{"formula": "TiN", "sg": "Fm-3m, cubic", "case": "cleavage fracture on a (100) plane decorated with S_N substitutional defects, 2.79 S/nm² (1 per 4 in-plane primitive cells), charge-neutral cell, cleaved between planes 2.12 Å apart, Ti and N in the outermost layer of both faces", "xc": "RPBE on rescaled r2SCAN geometries", "remark": "not checked against measurements", "change in the rigid work of separation per S atom (from the pure crystal's) [eV]": -1.17, "peak traction (in rigid separation, estimated at r2SCAN's peak opening) [GPa]": 22.4, "relative change in the peak traction (from the pure crystal's, estimated at r2SCAN's peak opening) [%]": -16.7}